Compound  Symmetry  System  Functional  Remark  Result
(001) monoclinic Bi3GaO6 surface  P2_1/c  4.1 Å thick film  LDA  doubtful: the cell's symmetry or starting geometry may have kept it from a lower structure  calculated band-gap energy 1.53 eV
hexagonal La3IrPd2Sn3  P-62m  neutral Pd_La defect, cell size N_atoms = 27  HSE06  -  density of states within about 0.4 eV of the Fermi energy 0.419 states/eV per atom
tetragonal CuInCl4  I-4  neutral Vac_Cu defect, cell size N_atoms = 30  r²SCAN  -  net spin magnetization integrated over the cell 1 Bohr magnetons; max. atomic spin moment ms 0.203 Bohr magnetons
monoclinic Rb2CaBr4  C2/m  Se_Br defect (next to 2 Ca), site fraction 1/20  HSE06  doubtful: two programs disagree under PBEsol  max. atomic spin moment ms 0.724 Bohr magnetons
tetragonal Hf2Ge  I4/mcm  -  HSE12  -  density of states within about 0.4 eV of the Fermi energy 0.241 states/eV per atom
(010) orthorhombic AgCu2AuSn2 surface  Cmcm  12.6 Å thick film  HISS  doubtful: it includes the strain energy of another functional's geometry  surface formation energy 0.60 J/m²
hexagonal Rb2NaP  P6_3/mmc  -  PET-OMAD-S (machine-learned potential)  -  C44 9.96 GPa; Poisson's ratio νH in the Hill approximation 0.257; longitudinal acoustic velocity (polycrystalline average) 3.096 km/s; transverse sound velocity vt of the polycrystalline aggregate 1.771 km/s; elastic-constant Debye temperature TD 182.5 K
monoclinic YCoF5  C2/c  O_F defect (2-fold site), site fraction 1/20  HSE06  -  energy of substitution 3.01 eV
rhombohedral K3CuC4N4  R3c  neutral N_C defect (3-fold site), pure-element reservoirs, 24-atom supercell  HSE06  -  defect formation energy 1.13 eV
(001) monoclinic FeAs4 surface  C2/m  13.9 Å thick film  r²SCAN  -  electron work function 4.93 eV
K2NbCl2Br4  C2/m  -  PBEsol+DMFT  -  largest long-lived d-shell local moment in the paramagnetic state 0.931 Bohr magnetons; maximum equal-time d-shell moment 1.640 Bohr magnetons
Hf6ZrNbN8  C2  -  r²SCAN  -  cell volume per atom 11.5 Å³ per atom